Computed values

r2SCAN gives vacancy-mediated Cr diffusion in Ru2Al3 (I4/mmm) (substitutional on the Al site, paired with an Al vacancy, chemical potentials limited by the elemental phases or spontaneous vacancy formation, competing compounds neglected) (remark: this method missed its lab check; an upper bound; diffusion in real samples may be far faster) an activation energy of diffusion with equilibrium vacancies (Ru-rich) of 2.87 eV and an activation energy of diffusion with equilibrium vacancies (Al-rich) of 4.15 eV. optB86b-vdW on r2SCAN geometries predicts that Pd migration by the vacancy mechanism in MoP (P-6m2) (on P's site, paired with a vacancy of P, rich limits set by the pure elements or spontaneous vacancies, ignoring other compounds) (remark: the same calculation in r2SCAN missed its lab check; diffusion in real samples may be far faster) has an activation energy of diffusion with equilibrium vacancies (Mo-rich) of 3.43 eV and an activation energy of diffusion with equilibrium vacancies (P-rich) of 4.80 eV.